DFT results

| formula | space group | functional | mean atomic volume [Å³/atom] |
|---|---|---|---|
| rhombohedral YCuSe$_2$ | R$\bar{3}$m, no. 166 | r²SCAN | 29.0 |